Calculated properties

- H:Si(100)-(2×1) with one Si–H bond per dimer atom, ordered monolayer of the alkyne C12H5F17 (Si-H* + R-C≡CH → Si-CH=CHR*, R = 1H,1H,2H,2H-perfluorodecyl), 2.26 molecules/nm², 2 per cell: r2SCAN+rVV10 on rev-vdW-DF2 geometries (remark: this kind of calculation missed its lab check; such changes were mostly too negative) WF shift vs. uncoated substrate (flat-band vacuum-level step) 0.50 eV
- GeF4 → GeF3 + F (gas phase): r2SCAN-D4//ωB97X-D3(BJ) (remark: not checked against measurements) BDE at 0 K 5.16 eV
- NH2/NH-terminated a-Si3N4 (4.3 NH2 nm⁻², 4.3 NH nm⁻²), etch step (*N)3Si(NH2) + HF(g) → (*N)2SiF(NH2) + *NH (HF breaking the Si-N back bond), Si center with Si-N distances of 1.73, 1.73, 1.79 and 1.79 Å before reaction, 1.79 Å bond cleaved, 1.16 nm² simulation cell: r2SCAN+rVV10 (remark: not checked against measurements; one patch of a glass that a learned potential made; one site of one small amorphous model; the surface is metastable, as it has a lower form) pre-reaction adsorption energy (negative = favorable) -0.75 eV, reaction energy from separated reactants to product at the most favorable site found -2.14 eV
- isolated neutral Y–Sn diatomic system, for the lowest-energy unrestricted determinant found: scalar-relativistic r2SCAN number of unpaired electrons (nα − nβ) at r = 1.3 Å 1, number of unpaired electrons (nα − nβ) at r = 1.4 Å 1, number of unpaired electrons (nα − nβ) at r = 1.5 Å 1, number of unpaired electrons (nα − nβ) at r = 1.6 Å 1, number of unpaired electrons (nα − nβ) at r = 1.8 Å 1, number of unpaired electrons (nα − nβ) at r = 2 Å 1
- In-Ga-O in the amorphous phase (In:Ga at. ratio 1:1), Ga atom (bonded to 4 O; 2.55 Å from the defect) at interstitial H (charge -1; as H on metal; nearest metals Ga at 1.6 Å, Ga at 2.5 Å, Ga at 2.5 Å, In at 2.9 Å and Ga at 3.2 Å): DFT-r2SCAN (remark: not checked against measurements; a learned potential made the glass; usually not the lowest form at this charge; without the cell's charged background, about 0.2 eV higher per unit of positive charge; with the core hole its sign may differ) initial-state ΔBE(Ga 1s) vs. the Ga mean in the defect-free film -0.12 eV, change in the atom's initial-state Ga 1s binding energy on introducing the defect -0.08 eV
- tetragonal (P42/nmc) phase of HfO2 doped with Co on 9.38% of cation sites, with 4.69% of the O sites vacant for charge compensation, relaxed lattice parameters and positions (zero stress), one Hf29Co3O61 SQS, no configurational averaging: DFT-r2SCAN (remark: the same calculation in r2SCAN+rVV10 missed its lab check; the tetragonal cell is distorted, and is tetragonal only on average) tr(ε^S)/3 (static, relative) 24.7, lowest principal static κ at fixed strain 21.4, second-largest principal static permittivity at constant strain 24.7, largest eigenvalue of the static dielectric tensor at fixed strain 27.9
- ZrO2 (tetragonal, P42/nmc) with [La] = 6.25% of cation sites, compensating [V_O] = 1.56% of O sites and the dopants filling consecutive cation planes normal to the FE-phase b axis one by one, unstrained Zr30La2O63 supercell: DFT (LDA) (remark: the same calculation in r2SCAN+rVV10 missed its lab check; the tetragonal cell is distorted, and is tetragonal only on average) tr(ε^S)/3 (static, relative) 35.5, lowest principal static κ at fixed strain 29.4, second-largest principal static permittivity at constant strain 31.6, largest eigenvalue of the static dielectric tensor at fixed strain 45.5
- gas-phase reaction PdCp2 + H2O → PdCp(OH) + CpH: transition-state theory on ωB97M-V//PBE0-D3(BJ) (remark: not checked against measurements; the saddle lies below the separated products; a ground state's spin is unsure; the barrier from the reactants' complex may be much higher) log10 of the pseudo-first-order rate constant in s⁻¹ at 100 Pa of co-reactant and 200 °C -10.6, log10 of the pseudo-first-order rate constant in s⁻¹ at 100 Pa of co-reactant and 300 °C -8.2, log10 of the pseudo-first-order rate constant in s⁻¹ at 100 Pa of co-reactant and 400 °C -6.5